Computed values

Within HSE06 on r2SCAN geometries, an In atom (bonded to 5 O; 2.32 Å from the defect) at an O vacancy with one H 4.3 Å away (charge -1; as H on metal; the missing O was bonded to 2 In and 1 Ga; the metals nearest to the vacant site are In at 1.8 Å, In at 2.0 Å, In at 2.2 Å, In at 2.3 Å and In at 3.8 Å) in In-Ga-O in the amorphous phase (In:Ga at. ratio 2:1) (remark: such values missed their lab check, which had only other elements; a learned potential made the glass; it may ionize in a larger cell; metals trap two of the electrons, and in HSE06 such forms are almost never as stable as charge +1) is found to have a ¹¹⁵In C_Q of 205 MHz.
Within HSE06 on r2SCAN geometries, an In atom (bonded to 5 O at 2.08 to 2.25 Å) in amorphous In-Ga-Zn oxide (In:Ga:Zn = 2:1:3) (defect-free, quenched sample 3) (remark: such values missed their lab check, which had only other elements; a learned potential made the glass) is found to have a ¹¹⁵In C_Q of 111 MHz.
An In atom (bonded to 4 O; to 5 O without the defect; 2.72 Å from the defect) at an O vacancy (charge +2; the missing O was bonded to 4 In; nearest metals In at 2.2 Å, In at 2.5 Å, In at 2.6 Å, In at 2.7 Å and In at 3.1 Å) in amorphous multicomponent oxide with In, Ga and Zn cations in a mole ratio of 3:1:1 was studied in r²SCAN (remark: such values missed their lab check, which had only other elements; a learned potential made the glass), where its ¹¹⁵In C_Q equals -194 MHz and its EFG asymmetry parameter η equals 0.38.
Within LAK on r2SCAN geometries, an In atom (bonded to 5 O; to 6 O without the defect; 2.50 Å from the defect) at an O vacancy (charge +2; the missing O was bonded to 4 In; nearest metals In at 2.2 Å, In at 2.4 Å, In at 2.5 Å, In at 2.5 Å and In at 3.0 Å) in amorphous multicomponent oxide with In, Ga and Zn cations in a mole ratio of 3:2:1 (remark: such values missed their lab check, which had only other elements; a learned potential made the glass) is found to have a ¹¹⁵In C_Q of -290 MHz.